Calculations on an In atom (bonded to 4 O; 3.57 Å from the defect) at interstitial H (charge +1; as a hydroxyl; nearest metals Ga at 2.4 Å, Ga at 2.5 Å, Ga at 3.2 Å, Ga at 3.2 Å and In at 3.5 Å) in amorphous InGaZnO_x (In/Ga/Zn molar ratio 2/3/1) with r2SCAN (remark: not checked against measurements; a learned potential made the glass; includes a lasting rearrangement of the glass; without the cell's charged background, about 0.2 eV higher per unit of positive charge; with the core hole its sign may differ) yield an In 1s binding energy shift without final-state effects, relative to the In average in the defect-free film of 0.34 eV and an initial-state chemical shift of the In 1s XPS binding energy from the same atom's defect-free value of 0.16 eV.

With DD-r2SCAN, we obtain for F on C's site next to Sc on Si's site in 4H-SiC (P63mc) (in its lowest form at each charge) (remark: its two charges lie on unlike sites or axes; not checked against measurements) an E(1+/0) - E_VBM of 1.80 eV, a pressure coefficient of the energy separation from the VBM up to the (+1/0) level of 9 meV/GPa and a pressure coefficient of EC − ε(+1/0) of -6 meV/GPa.

With r2SCAN on r2SCAN+rVV10 geometries, we obtain for a Ru atom (bonded to 4 O, and to As of the surface) of intact adsorbed RuO4 on GaAs(110) (clean surface) (0.74 nm⁻² coverage) (remark: partly dissociated, with a bond stretched by over 18%; a bond of the surface opens) a Bader effective charge of ruthenium in the ground state of 1.67 e.

With r2SCAN+rVV10 with HSE06 band edges, we obtain for Mn on As's site in alpha-As2Te3 (C2/m) (on the 4i site with 6 Te neighbours at a mean 2.88 Å) (remark: a charge may not be stable; this method missed its lab check on levels) a no-phonon line energy for hole trapping by the defect in charge state -1 of 0.40 eV.

With DD-PBE0 on HSE06 geometries, we obtain for a nearest-neighbor O_P–S_P pair in zinc-blende InP (F4̄3m, No. 216) (charge +1, spin 1/2, about Cs symmetry, nucleus: In with 4 P at 2.55 to 2.58 Å, 4.39 Å from the atom with the most spin, mean of 2 alike) (remark: this charge is never the stable one) an integrated spin magnetization in the atom's Voronoi volume of 0.012 electrons.

With one-shot HSE06 on r2SCAN+rVV10 orbitals and geometries, we obtain for a slab model of the monoclinic Hf₀.₅Zr₀.₅O₂ (1̄11) surface (P21/c, free-standing, 8 cation layers) (alternating Hf/Zr layers, 4 substitution(s) of 2 F for one O per 44 Å² cell on each side) (remark: not checked against measurements; the k-mesh can miss a band edge) an average ionization potential of the two surfaces of 10.34 eV and an E_vac − E_CBM averaged over both faces of 4.85 eV.

Calculations on gaseous GeCl2(NMe3) (name: dichloro(trimethylamine)germanium) with CCSD(T)//ωB97X-D3(BJ) (remark: not checked against measurements) yield a vertical IE of 8.89 eV, an IP_ad of 8.20 eV, an adiabatic EA (anion relaxes to weakly associated fragments) of 0.44 eV and a vertical photodetachment energy of the anion (loosely associated fragments) of 1.83 eV.

With r2SCAN, we obtain for a hydroxyl's H at interstitial H (charge +1) in Ga₂O₃ in the amorphous phase (remark: such values missed their lab check, which had only other elements; a learned potential made the glass; some sites include a lasting rearrangement of the glass) an absolute ²H quadrupole coupling constant C_Q, averaged over 31 sites of 0.240 MHz, a minimum magnitude of the ²H quadrupolar coupling constant C_Q over 31 sites of 0.142 MHz, a magnitude of the ²H NQCC C_Q, highest of 31 sites of 0.293 MHz, a spread (1 s.d.) in the absolute value of the nuclear quadrupole coupling constant C_Q of ²H among 31 sites of 0.045 MHz, an average absolute quadrupolar coupling constant C_Q of H-2, 26 sites with its O bonded to 2 Ga of 0.242 MHz and an average absolute quadrupolar coupling constant C_Q of H-2, 5 sites with its O bonded to 3 Ga of 0.229 MHz.

With r2SCAN, we obtain for oxygen on a phosphorus site at an antiphase domain boundary lying on (110) in GaP (F4̄3m, No. 216) (after shear displacement parallel to the boundary plane, starting from the ideal structure, defect charge q = +1) (remark: not checked against measurements; the reference site may not be converged; the charge may not stay on the guest) a segregation energy at the site closest to the fault plane (negative = bound) of 0.321 eV and a segregation energy at the lowest-energy site near the fault (negative = bound) of -0.296 eV.

Calculations on Pd2Si (P-62m) (Fe2P-type structure, in tension along [10-10], other stresses relaxed) with r2SCAN yield a strain energy at 1% tensile strain of 0.5 meV per atom and a strain energy at 2.5% tensile strain of 2.9 meV per atom.

Calculations on the ligand transfer F* + SiCl4 → Cl* + SiFCl3, which hands Cl to a top Al atom (originally bonded to 2 O and 2 F; already with 1 Cl in place of as many F) on α-Al₂O₃(0001) slab with a fluorinated surface holding 10.2 F per nm² (1.37 nm² surface cell) with transition-state theory on HSE06-D3(BJ)//r2SCAN+rVV10 (remark: r2SCAN+rVV10 missed its lab check on barriers; a lower path may exist; the products lie above the transition state; the starting surface has a lower form) yield a log10 of the rate per empty site in s⁻¹ for gas-phase reactant at 1 Torr crossing the barrier at 150 °C of -15.9, a log10 of the rate per empty site in s⁻¹ for gas-phase reactant at 1 Torr crossing the barrier at 250 °C of -12.7, a log10 of the rate per empty site in s⁻¹ for gas-phase reactant at 1 Torr crossing the barrier at 350 °C of -10.5, a log10 k_ads→TS (s⁻¹) at 150 °C, adsorbed state as reactant of -9.3, a log10 k_ads→TS (s⁻¹) at 250 °C, adsorbed state as reactant of -5.3 and a log10 k_ads→TS (s⁻¹) at 350 °C, adsorbed state as reactant of -2.6.

With HISS, we obtain for N on the Si site near the interface of Si₄O₅N₂ on Si(001) (in the silicon, 2.1 Å away from interface 1) (remark: one site in one model; includes a wider rearrangement of the stack; the same calculation in HSE06 missed its lab check) a (+1/0) charge transition level above the Si VBM of 1.15 eV.

With PBEsol on HSE06 geometries, we obtain for F on O's site next to Y on Zr's site in monoclinic ZrO2 (P21/c) (charge -1, spin 1/2, on the O site with 3 Zr at a mean 2.09 Å, about C1 symmetry, nucleus: Zr with 7 O at 2.05 to 2.30 Å, 3.31 Å from the atom with the most spin) an integrated spin magnetization in the atom's Voronoi volume of 0.069 electrons.

Calculations on C on N's site in BN (F-43m) (net spin 1 μB at charge 0 and 0 μB at charge -1) with HISS (remark: such values missed their lab check) yield a vertical luminescence energy for conduction-band electron capture, initial defect charge 0 of 4.18 eV, a vertical photoionization energy for electron emission from charge state -1 of 6.15 eV, an Eem^vert (h⁺ capture, initial q = -1) of 0.50 eV and an optical ionization energy (vertical) for hole detrapping from charge 0 of 2.48 eV.

With harmonic transition-state theory on optB88-vdW//rev-vdW-DF2, we obtain for the dissociation of adsorbed Al(CH₃)₃Cl into adsorbed Al(CH₃)₃ and Cl on Rh(100) (remark: the same calculation in rev-vdW-DF2 missed its lab check on barriers; further bonds break past the saddle) a log10 k_fwd (s⁻¹) at 200 °C of 9.9, a log10 k_fwd (s⁻¹) at 300 °C of 10.4, a log10 k_fwd (s⁻¹) at 400 °C of 10.8 and a log10 of the backward rate constant in site⁻¹ s⁻¹ at 300 °C and unit coverages of 2.1.

Calculations on heavily doped CdTe (F-43m) with 6.25% substitution of Te by I ([I] = 9.0×10²⁰ cm⁻³) (neutral dopants in a periodic supercell, lattice constants fixed at the undoped r2SCAN+rVV10 values, without SOC) with r2SCAN (remark: the same calculation in HSE06 missed its lab check) yield a calculated band gap change of the undoped host at the same electron concentration in a jellium background of -0.020 eV.

With LAK on r2SCAN geometries, we obtain for B-doped 3C-SiC (F-43m, 7.6×10²⁰ cm⁻³, 1.56% of Si sites substituted) (periodic dopants in the neutral charge state, lattice vectors of the r2SCAN-relaxed undoped host, spin-orbit effects omitted) (remark: not checked against measurements) a free holes per dopant of 1.

With ωB97M-V/C-PCM//B3LYP-D4, we obtain for the aqueous reaction H2O2 + Ge(GeH3)2(OGeH3)2 → H2O + Ge(GeH3)(OGeH3)3 (undissociated molecules at 1 mol/L in pure water, no explicit solvent) (remark: checked against only a few measurements) a Gibbs free energy of reaction at 25 °C of -378.9 kJ mol⁻¹.

Calculations on Y on La's site next to Zr on La's site in hexagonal La2O3 (P-3m1) (charge 0, spin 1/2, about Cs symmetry, nucleus: Y with 6 O at 2.25 to 2.41 Å, part of the defect, 3.95 Å from the atom with the most spin) with HSE06 (remark: this charge is never the stable one; the isotropic part lacks core polarization) yield a smallest-magnitude principal value of the ⁸⁹Y hyperfine tensor of -5.96 MHz, an intermediate-magnitude principal component of A(⁸⁹Y) of -6.07 MHz and a ⁸⁹Y HFC principal value (largest in magnitude) of -6.74 MHz.

Calculations on the etch step O2(g) → 2 O (each on 3 Ti) (O2 breaking its O-O bond) on TiN(111) with Ti termination, clean (0.93 nm² surface cell) with r2SCAN+rVV10 (remark: not checked against measurements; its electronic state is in doubt; r2SCAN+rVV10's magnetism here may be an artefact) yield a reaction energy ΔEr from the isolated reactants to the product of -11.57 eV.

Calculations on an O atom (bonded to 1 In, 2 Ga and 1 Zn; 3.60 Å from the defect) at an O vacancy (charge 0; the missing O was bonded to 1 In and 2 Zn; nearest metals Zn at 1.6 Å, In at 1.6 Å, Zn at 1.9 Å, Ga at 3.4 Å and Ga at 3.6 Å) in amorphous InGaZnO_x (In/Ga/Zn molar ratio 1/2/1) with r2SCAN (remark: such values missed their lab check; a learned potential made the glass; the sign means little, as η is near 1) yield a ¹⁷O NMR quadrupolar coupling parameter C_Q of -2.56 MHz and a ηQ of 0.91.

Calculations on O_i point defect near the interface of a-HfO₂ on a-Al₂O₃ (0.9 Å from interface 2 in a-Al₂O₃, bonded to 2 O for q = +2 and to 2 Al + 2 Hf for q = -2) with HSE06 (remark: one site in one model; the glass itself may hold the carrier; the defect moves or rebonds away from this site; not converged with the cell's size; its depth differs with its charge; this method missed its lab check; includes rebonding) yield an offset ΔQ of the potential energy minima in the configuration coordinate diagram, +2/0 of 31.2 amu^½ Å.

Calculations on Zn₂SnO₄ (P₄₁₂₂) doped with Ta on 6.25% of the Sn sites (7.7×10²⁰ cm⁻³) (periodic dopants in the neutral charge state, lattice vectors of the r2SCAN-relaxed undoped host, spin-orbit effects omitted) with TASK on r2SCAN geometries (remark: the same calculation in HSE06 missed its lab check) yield a calculated change in the gap between the host-like VBM and CBM on doping of 0.051 eV.

With r2SCAN+rVV10, we obtain for Ca-doped zinc-blende Zn₀.₆₇Mg₀.₃₃O (8.33% of cations replaced) (cell and ions relaxed to zero stress, single Zn₂₈Mg₁₆Ca₄O₄₈ SQS cell) an ECN of O of 3.9 and an average bond distance of O to its bonded neighbors of 1.981 Å.

Calculations on Ca on Ga's site next to Ge on Ga's site in wurtzite GaN (P63mc) (in its lowest form at each charge) with DD-r2SCAN (remark: not checked against measurements) yield a trace of the relaxation volume tensor for q = +1, EF at the VBM of 10.2 Å³, a relaxation volume of the defect with charge +1, electron chemical potential at the CBM of 16.2 Å³, a slope of defect formation energy vs. (001) biaxial tensile strain, charge state +1, Fermi level at VBM of -250 meV/%, a lowest slope of formation energy vs. tensile strain among defect orientations, uniaxial stress along [100], charge +1, Fermi level at the valence band maximum of -86 meV/% and a max ∂E_form/∂ε for [100] uniaxial stress, tension positive, maximum taken over orientations, charge state q = +1, εF = VBM of -81 meV/%.

With ωB97M-V/C-PCM//B3LYP-D4, we obtain for the wet-etch step in which aqueous NH₂O⁻ cleaves Si(OH)₃-H at the Si-H bond (3 additional explicit H₂O, etchant at 1 mol L⁻¹, associative reaction path) (remark: this method missed its lab check; the change with temperature is unreliable) a common logarithm of the transition-state theory (TST) rate per bond per second in 1 molar etchant at 80 °C of 2.8.

Calculations on an O atom (bonded to 3 In; 2.72 Å from the defect) at an O vacancy holding one H (charge -1; as H on metal; the missing O was bonded to 4 In; nearest metals In at 1.9 Å, In at 2.1 Å, In at 2.4 Å, In at 2.9 Å and Ga at 3.5 Å) in amorphous In-Ga-Zn oxide (In:Ga:Zn = 3:2:1) with LAK on r2SCAN geometries (remark: such values missed their lab check; a learned potential made the glass; it may ionize in a larger cell; metals trap two of the electrons, and in HSE06 such forms are almost never as stable as charge +1) yield a ¹⁷O NMR quadrupolar coupling parameter C_Q of 5.78 MHz.

Calculations on the third intermediate in the aqueous cleavage of the Si-O bond of SiF3-OAl(OH)3⁻ (a cluster model of a silicate of Al) by F⁻ (3 further explicit waters, etchant at 1 mol/L, associative path; at this point: adduct) with ωB97M-V/SMD//B3LYP-D4 (remark: continuum solvation is poor at so high a charge) yield a WBI of the Si–O bond to the leaving group of 0.41, an intrinsic atomic orbital (IAO) charge on the Si center of 1.97 e and an IAO atomic charge on the departing O atom of -0.86 e.

With r2SCAN with HSE06 band edges, we obtain for Pt_Ga in ordered Ga₀.₇₅Al₀.₂₅P (P4̄3m, No. 215) (ordered alloy, at the chemical-potential limit that minimizes the defect formation energy, μ_Pt = -1.29 eV and μ_Ga = -0.5 eV referenced to the elements) (remark: not checked against measurements) an energy of defect formation with the Fermi level at the gap centre of 2.72 eV.

With HSE06 on r2SCAN geometries, we obtain for an In atom (bonded to 6 O at 2.05 to 2.46 Å) in In₂O₃ in the amorphous phase (no defects, quench #7) (remark: such values missed their lab check, which had only other elements; a learned potential made the glass; the sign means little, as η is near 1) a ¹¹⁵In quadrupole coupling C_Q (eQV_zz/h) of 121 MHz.

With r2SCAN ΔSCF on r2SCAN+rVV10 geometries, we obtain for an F atom (in F4Ta; bonded to Ta, and to Si of the surface) of reacted TaF5 (split into F4Ta (on Si) and F (on Si)) on pristine NiSi(010) in the Pnma setting with b as the smallest lattice parameter (0.89 nm⁻² coverage) (remark: its lab check passed, but had no case like this; the thin slab distorts; the surface is metastable, as it has a lower form; other products may be lower) a F 1s BE (vs. EF, one-point calibration to experiment) of 686.39 eV.

Calculations on gaseous MoO2Cl2(SMe2) (name: dichloro(dimethyl sulfide)dioxomolybdenum) with G0W0@ωB97X-D3(BJ)//ωB97X-D3(BJ) (remark: not checked against measurements) yield a BE of occupied level 7 (levels counted from the highest, degeneracies grouped) of 12.7 eV, a BE of occupied level 8 (levels counted from the highest, degeneracies grouped) of 13.3 eV, a BE of occupied level 9 (levels counted from the highest, degeneracies grouped) of 13.7 eV, a BE of occupied level 10 (levels counted from the highest, degeneracies grouped) of 13.9 eV, a BE of occupied level 11 (levels counted from the highest, degeneracies grouped) of 14.1 eV and a BE of occupied level 12 (levels counted from the highest, degeneracies grouped) of 14.7 eV.